Calculated properties

[DFT-r2SCAN] InGaZnO4 in the amorphous phase, O atom (bonded to 2 In and 1 Ga; 3.11 Å from the defect) at an O vacancy (charge +2; the missing O was bonded to 2 In and 1 Zn; nearest metals In at 2.2 Å, Ga at 2.4 Å, Zn at 2.7 Å, Ga at 3.0 Å and In at 3.0 Å) (remark: such values missed their lab check; a learned potential made the glass): quadrupole coupling C_Q of ¹⁷O = 5.81 MHz, field-gradient asymmetry η = 0.37
[DFT-r2SCAN] monoclinic hafnium oxide, Ru_i defect, net magnetization 2 μB (q = +2), 1 μB (q = +1) (remark: the spin is unsure; such values missed their lab check): emission width at 0 K (electron capture at charge +2) = 0.49 eV
[rev-vdW-DF2] adsorbed CH2C(C)CCHCHC on Ru(0001): net Bader charge on the adsorbate = -1.38 e, work function change on adsorption (one adsorbate per 1.02 nm²) = -0.66 eV, highest harmonic wavenumber of the adsorbate = 3115 cm-1
[r2SCAN with HSE06 band edges + a polaron self-interaction correction] wurtzite ZnO [P63mc], Ag on Zn's site (remark: this method missed its lab check on levels): zero phonon line (electron capture at charge 0) = 1.11 eV, relaxation energy (electron capture at charge 0) = 0.62 eV, mean phonon energy (electron capture at charge 0) = 56 meV, lower bound on the Huang Rhys factor (electron capture at charge 0) = 11.1, classical barrier to nonradiative capture (electron capture at charge 0) = 0.10 eV
[scalar-relativistic r2SCAN] C + Ag system (two neutral atoms in free space), most stable electronic state found, plus sign indicates excess positive charge on the Ag side: dipole moment (0.45 Å apart) = -1.38 D, dipole moment (0.5 Å apart) = -1.93 D, dipole moment (0.6 Å apart) = -3.60 D, dipole moment (0.7 Å apart) = -3.05 D, dipole moment (0.8 Å apart) = -2.73 D, dipole moment (0.9 Å apart) = -2.31 D
[DFT-r2SCAN] O interstitial in amorphous In-Ga-O (In:Ga = 1:5), at a site where it rests at charge 0 as a peroxide ion, with O bonded to Ga at 1.89 Å, In at 2.19 Å, and O bonded to Ga at 1.92 Å, Ga at 1.99 Å, Fermi level at the conduction band minimum, against ½O2 (remark: a learned potential made the glass; not checked against measurements, and a related check on crystals missed; one site in one model): formation energy (charge 0) = 0.96 eV, formation energy (charge -2) = -1.73 eV
[DFT-r2SCAN] Ga2O3 in the amorphous phase, Ga atom (bonded to 4 O; 3.72 Å from the defect) at an O vacancy holding one H (charge +1; as H on metal; the missing O was bonded to 3 Ga; nearest metals Ga at 1.7 Å, Ga at 1.9 Å, Ga at 2.1 Å, Ga at 3.3 Å and Ga at 3.4 Å) (remark: not checked against measurements; a learned potential made the glass; without the cell's charged background, about 0.2 eV higher per unit of positive charge; with the core hole its sign may differ): initial-state Ga 1s binding-energy shift (relative to its element's mean in the defect-free film) = 0.10 eV, initial-state Ga 1s binding-energy shift (relative to the same atom without the defect) = -0.37 eV
[HSE06 ΔSCF on r2SCAN+rVV10 geometries] hydroxylated monoclinic ZrO2(-111), with 4.5 bridging OH per nm², N atom (in C11H24HfN3; bonded to H, 2 C and Hf; donating an H bond to O) of reacted HfCp(NMe2)3 (turned into C11H24HfN3 (with H from the slab, on O)), coverage 0.75 per nm² (remark: its lab check passed, but had no case like this; other products may be lower): core-level N 1s binding energy (from the vacuum level of the adsorbate-free surface, calibrated to one measured line) = 403.98 eV
[DD-r2SCAN] bixbyite In2O3 [Ia-3], C on O's site next to a vacancy of O, in its lowest form at each charge (remark: not checked against measurements): relaxation volume (charge 0) = 8.5 Å³, slope of the formation energy with tensile biaxial strain in the (001) plane (charge 0, minimum over orientations) = -165 meV/%, slope of the formation energy with tensile biaxial strain in the (001) plane (charge 0, maximum over orientations) = -50 meV/%, slope of the formation energy with tensile strain under uniaxial stress along [110] (charge 0, minimum over orientations) = -67 meV/%, slope of the formation energy with tensile strain under uniaxial stress along [110] (charge 0, maximum over orientations) = -7 meV/%
[CCSD(T)//PBE0-D3(BJ)] gas-phase reaction PdCp(allyl) + NH3 → PdCp(NH2) + propene (remark: not checked against measurements; the saddle lies below the separated products; the barrier from the reactants' complex may be much higher): activation enthalpy at 298 K (one step, from separated reactants) = 109.5 kJ/mol
[DFT-r2SCAN] amorphous oxide of In and Zn in the atomic ratio 1:3, O atom (bonded to 2 In and 2 Zn; 2.87 Å from the defect) at an O vacancy (charge 0; the missing O was bonded to 2 In and 1 Zn; nearest metals Zn at 1.6 Å, In at 1.9 Å, In at 2.3 Å, Zn at 2.7 Å and Zn at 3.1 Å) (remark: not checked against measurements; a learned potential made the glass; it may ionize in a larger cell; with the core hole its sign may differ): initial-state O 1s binding-energy shift (relative to its element's mean in the defect-free film) = 0.15 eV, initial-state O 1s binding-energy shift (relative to the same atom without the defect) = 0.26 eV
[ωB97M-V//ωB97X-D3(BJ)] gaseous Zn(CH2Ph)Cl, name: (benzyl)chlorozinc: Zn 4s share of the extra electron's orbital in the relaxed anion = 47 %, C 2p share of the extra electron's orbital in the relaxed anion = 19 %, Cl 3p share of the extra electron's orbital in the relaxed anion = 7 %, share of the extra electron's orbital in the relaxed anion that lies outside the free atoms' occupied shells = 22 %, root-mean-square radius of the extra electron's orbital in the relaxed anion = 2.4 Å